Calculated properties

gaseous MgCp(NHMe), name: (cyclopentadienyl)(methylamido)magnesium by ωB97M-V//ωB97X-D3(BJ) (remark: not checked against measurements) -> vertical ionization energy 7.59 eV, adiabatic ionization energy 7.32 eV
an isolated pair of neutral C and Lu atoms, lowest electronic state found, spin-unrestricted by scalar-relativistic CCSD(T) (remark: unlike r2SCAN's) -> net number of unpaired spins (0.25 Å apart) 3
AlOF in amorphous form, reaction Al* + 3 F* + 2 H2(g) → Al vacancy + AlH2F(g) + 2 HF(g) at a top Al atom (originally bonded to 4 F and 2 O), restructured surface, 1.39 nm² supercell by ωB97M-V//r²SCAN+rVV10 (remark: r2SCAN+rVV10 missed its lab check on which materials etch; one site of one small amorphous model) -> overall reaction energy per atom removed 8.66 eV
the gas-phase reaction In(OEt)3 → In(OH)(OEt)2 + C2H4 by transition-state theory on r²SCAN-D4//PBE0-D3(BJ) (remark: not checked against measurements) -> log10 of the high-pressure rate constant in s⁻¹ (200 °C) -11.6, log10 of the high-pressure rate constant in s⁻¹ (300 °C) -7.1, log10 of the high-pressure rate constant in s⁻¹ (400 °C) -3.9
phosphosilicate glass with one P to eight Si (modelled as Si32P4O74), reaction Si-O + H2O → Si-OH + H-O of one molecule with one Si-O bond, at one 1.63 Å bond picked for a low transition state, with the attacked Si bonded to 4 O, and the leaving O to 2 Si at an angle of 126° to the bond by transition-state theory on r²SCAN+rVV10 (remark: not checked against measurements; the glass is a bond-switching model; no tunnelling or back reaction) -> log10 of the prefactor in s⁻¹ (including the zero-point term, 900 °C) 10.5
(NH2 + H)/AlN(10-10) at a coverage of one NH2 on each surface Al and one H on each surface N, reaction N-H* + GaMe3 → N-GaMe2* + CH4 (first ligand exchange), lateral cell size 0.93 nm² by transition-state theory on HSE06-D3(BJ)//r²SCAN+rVV10 (remark: r2SCAN+rVV10 missed its lab check on barriers) -> log10 of the rate constant of crossing the barrier in s⁻¹ (from the adsorbed state, 100 °C) -5.0, log10 of the rate constant of crossing the barrier in s⁻¹ (from the adsorbed state, 200 °C) -1.2, log10 of the rate constant of crossing the barrier in s⁻¹ (from the adsorbed state, 300 °C) 1.3, log10 of the rate constant of crossing the barrier in s⁻¹ (from the adsorbed state, 400 °C) 3.0
ThSi2-type BaGe2 (space group I41/amd), r2SCAN structure by HSE06 + Boltzmann transport with a constant mean free path (remark: the same calculation in r2SCAN missed its lab check) -> apparent carrier density from the size of the mean Hall coefficient at 295 K 1.48 ×10²² cm⁻³, Hall mobility at 295 K per nm of mean free path 1.27 cm²/(V s)
α-alumina (space group R-3c), P_Al, 1×10²⁰ cm⁻³ defects in the -2 charge state, P displaced from the lattice site on relaxation, without phonon–carrier scattering by HSE06 (partly with r²SCAN force constants) + T-matrix and Boltzmann transport (remark: the same calculation in r2SCAN missed its lab check on dopants that give free carriers; the defect's scattering is probably a little low) -> lattice thermal conductivity at 300 K (perpendicular to c) 24.9 W/(m K), lattice thermal conductivity at 300 K (along c) 25.5 W/(m K)